{"formula": "cubic Zr2C", "xc": "r2SCAN", "D_calc [g/cc]": 6.16, "energy of cohesion [eV/atom]": 7.07, "Fermi-level density of states [per eV per atom]": 0.29}
{"formula": "La2U3O12", "sg": "P-3m1", "xc": "r2SCAN", "D_calc [g/cc]": 8.44, "energy of cohesion [eV/atom]": 6.85}
{"formula": "CaCePt2", "sg": "Fm-3m", "xc": "PBE", "D_calc [g/cc]": 10.70, "energy relative to competing phases [meV atom⁻¹]": 36, "energy of cohesion [eV/atom]": 5.28, "Fermi-level density of states [per eV per atom]": 2.20}
{"formula": "RuTaO4", "sg": "Cmmm", "xc": "r2SCAN", "D_calc [g/cc]": 8.47, "energy relative to competing phases [meV atom⁻¹]": 114, "energy of cohesion [eV/atom]": 6.41, "Fermi-level density of states [per eV per atom]": 0.28}
{"formula": "FeLa2LiO6", "sg": "R-3", "xc": "r2SCAN", "D_calc [g/cc]": 6.46, "energy relative to competing phases [meV atom⁻¹]": -73, "energy of cohesion [eV/atom]": 5.89}
{"formula": "RhInI6", "sg": "R-3", "xc": "r2SCAN+rVV10", "D_calc [g/cc]": 6.05, "energy relative to competing phases [meV atom⁻¹]": 129, "energy of cohesion [eV/atom]": 2.50}
{"formula": "GaGeAsSe", "sg": "P-3m1", "xc": "r2SCAN+rVV10", "D_calc [g/cc]": 5.03, "energy of cohesion [eV/atom]": 3.56}
{"formula": "WICl2", "sg": "Fdd2", "xc": "r2SCAN+U", "D_calc [g/cc]": 5.14}